Simulation summary

| crystal | space group | theory | result |
|---|---|---|---|
| cubic Bi₅AgSe₈ | F4̄3m | r2SCAN+rVV10 | 1D u_rms(Ag) at 0 K 0.053 angstrom; 1D u_rms(Bi) at 0 K 0.041 angstrom; 1D u_rms(Se) at 0 K 0.050 angstrom |
| monoclinic Lu₂GeO₅ | C2/c | DFT-r2SCAN | 1D u_rms(Lu) at 0 K 0.030 angstrom; 1D u_rms(Ge) at 0 K 0.034 angstrom; 1D u_rms(O) at 0 K 0.058 angstrom |
| rhombohedral Sn₂Na₄Si₃O₁₂ | R3̄c | DFT-r2SCAN | 1D u_rms(Na) at 0 K 0.073 angstrom; 1D u_rms(Sn) at 0 K 0.030 angstrom; 1D u_rms(Si) at 0 K 0.040 angstrom; 1D u_rms(O) at 0 K 0.062 angstrom |
| Ca2NI | P63/mmc | DFT-r2SCAN | 1D u_rms(Ca) at 0 K 0.050 angstrom; 1D u_rms(N) at 0 K 0.064 angstrom; 1D u_rms(I) at 0 K 0.040 angstrom |
| MgGaAlTe4 | I-4 | r2SCAN+rVV10 | 1D u_rms(Mg) at 0 K 0.063 angstrom; 1D u_rms(Ga) at 0 K 0.047 angstrom; 1D u_rms(Al) at 0 K 0.055 angstrom; 1D u_rms(Te) at 0 K 0.042 angstrom |
| lead-tin yellow type I (Pb₂SnO₄) | P4₂/mbc | DFT-r2SCAN | 1D u_rms(Pb) at 0 K 0.035 angstrom; 1D u_rms(Sn) at 0 K 0.033 angstrom; 1D u_rms(O) at 0 K 0.061 angstrom |
| orthorhombic Al₂GeO₄ | Ama2 | DFT-r2SCAN | 1D u_rms(Al) at 0 K 0.045 angstrom; 1D u_rms(Ge) at 0 K 0.041 angstrom; 1D u_rms(O) at 0 K 0.059 angstrom |
| triclinic dipotassium dimolybdate | P1̄ | DFT-r2SCAN | 1D u_rms(K) at 0 K 0.065 angstrom; 1D u_rms(Mo) at 0 K 0.039 angstrom; 1D u_rms(O) at 0 K 0.067 angstrom |